MACE-MPA-0 (machine-learned potential) gives tetragonal YNiHgGe2 in I-4m2 (remark: without LO-TO splitting) a top zone-centre optical mode of 234 cm^-1.